Calculated properties

compound; space group; case; functional; remark; result
In2AlN2P(010) slab; Imm2; 5.0 Å film; mBEEF; -; density of states within about 0.2 eV of the Fermi energy 0.194 states/eV per atom
Ti3Ta; Imm2; (100) surface, 7.0 Å film; SOGGA; doubtful: it includes the strain energy of another functional's geometry; specific surface energy 2.37 J m-2
Ti4Ag3Au3; Cmmm; -; MACE-MPA-0 (machine-learned potential); doubtful: the cell and its end members may not have kept one structure; excess enthalpy over a mechanical mixture of I4/mmm Ti2Au3 and I4/mmm Ti2Ag3 -25.33 meV atom⁻¹
C14 YOs2; P63/mmc; Ca substituting for Y, 8.33% Ca; r2SCAN; -; "lattice parameter a 5.272 Å; c-axis lattice parameter 8.911 Å; mean dopant-site bond length (CN = 16) 3.161 Å; per-atom volume change ΔV/V_0 -0.038 %"
Pt2B; P6_3/mmc; Ti substitutional on Pt, 1 in 16; AM05; -; density of states within about 0.4 eV of the Fermi energy 0.511 states/eV per atom
Au2AsPO8; P-4; -; MACE-MPA-0 (machine-learned potential); -; "G_VRH 30.91 GPa; Young's modulus (Voigt–Reuss–Hill average) 74.39 GPa; ω_max(Γ) of the simulation cell 894.8 cm⁻¹; excess enthalpy over a mechanical mixture of I-4 AuAsO4 and I-4 AuPO4 3.253 meV atom⁻¹; Poisson's ratio (Hill) 0.203; aggregate compressional wave velocity V_P 3.669 km/s"
Co2Pd2Ni(110) slab; I4mm; 3.7 Å film; PBEsol; -; WF 5.02 eV
ordered NiTe0.5Se1.5; R-3m; freestanding sheet, 1 layer; r²SCAN+rVV10; -; energy of cleavage 0.44 J m-2